Computed values

rev-vdW-DF2 predicts that the splitting of surface-bound CH$_{3}$CH$_{2}$OH into surface-bound CH$_{3}$CH$_{2}$O and H on the molybdenum (110) surface already carrying 2.3 cyclopentadienyl ligands per square nanometer (supercell area of 1.75 nm²) (remark: this method missed its lab check on clean surfaces' barriers; the clean surface's cell may differ in width) has an energy of the transition state less that on the clean surface, both relative to the gas of 0.21 eV.
optB88-vdW//rev-vdW-DF2 predicts that the reaction N2O* → N2* + O* on Rh(111) precovered with 1.3 hfac per nm² (1.57 nm² cell, hfac: hexafluoroacetylacetonate) (remark: the same calculation in rev-vdW-DF2 missed its lab check on clean surfaces' barriers; the clean surface's cell may differ in width) has an energy of the transition state less that on the clean surface, both relative to the gas of -0.03 eV.